Computed values

According to r²SCAN+rVV10, an O atom (in C4H10O3P; bonded to H and P) of reacted BuPO3H2 (split into C4H10O3P (on Si) and H (on O)) on SiO$_2$ (amorphous, dried, strained and exposed Si, free OH: 1.4/nm²) (at a coverage of 0.69/nm²) (remark: one small patch, and a learned potential made the glass; the surface is metastable, as it has a lower form; other products may be lower) has a bond length O-H of 0.97 Å, a bond length O-P of 1.59 Å and a height above the adsorbate-free surface's top heavy atom of 1.6 Å.